Simulation summary

amorphous Ga-Zn oxide (Ga:Zn = 2:1), Zn atom (neighbours O at 1.82 and 1.92 Å; H at 1.58 Å; nearest metal Zn at 2.78 Å; 1.58 Å from the defect) at interstitial H (charge -1; as H on metal; nearest metals Zn at 1.6 Å, Zn at 1.7 Å, Zn at 2.4 Å, Zn at 2.8 Å and Ga at 3.5 Å) by LAK ΔSCF on r2SCAN geometries (remark: not checked against measurements; a learned potential made the glass; usually not the lowest form at this charge; includes a lasting rearrangement of the glass; without the cell's charged background, about 0.2 eV higher per unit of positive charge) => Zn 2p BE shift vs. mean Zn BE of the defect-free film 0.17 eV
monoclinic HfO<sub>2</sub>, Ta on the Hf site, ground-state structure at each charge state q by DD-r2SCAN (remark: the supercell may bias an open shell's anisotropy; not checked against measurements) => rate of change of the formation energy with equibiaxial tensile strain in (001), charge -1, Fermi level at the top of the valence band -42 meV/%, strain sensitivity of the charged-state formation energy at the VBM, q = -1, uniaxial tensile stress along [100], signed per unit tensile strain -65 meV/%